Simulation summary

[Ru(C6H4O2)3]³⁻ in aqueous solution, octahedral, doublet, ligand bound by 6 phenolic O; ligand, in any protonation state: catecholate
functional: ωB97M-V/SMD//B3LYP-D4 with no outer waters
intrinsic atomic orbital partial charge on ruthenium: 1.24 e
mean intrinsic atomic orbital charge per catecholate ligand: -1.42 e
atomic spin population of ruthenium: 0.84